Calculated properties

ScTi₂N [Cmmm] / r2SCAN meta-GGA / shear elastic modulus: 74 GPa / Young's modulus E: 186 GPa
η-carbide Ti₃NiAl₂C / r2SCAN meta-GGA / average volume per atom: 13.3 Å^3/atom
Li₂SnTe₃ [Cc] / HSE06 hybrid DFT / theoretical VBM–CBM gap: 1.57 eV
Nd₁₀In₃Te₃ (101̄2) [P6̄2m] / r2SCAN meta-GGA / surface energy per unit area: 0.82 J/m²
Mg₂AlCr₃S₈ [R3̄m] / r2SCAN meta-GGA / average volume per atom: 18.8 Å^3/atom
Cu₂InBS₄ [I4̄] / r2SCAN meta-GGA / D_calc: 4.53 g/cm^3 / energy relative to the most stable decomposition products: 27 meV atom⁻¹ / E_coh per atom: 4.04 eV per atom
NiAs-type NiBi [P6₃/mmc] / r2SCAN meta-GGA / net magnetic moment μ: 0.00 μB per atom
RhAs₂ [P2₁/c] / r2SCAN meta-GGA / net magnetic moment μ: 0.00 μB per atom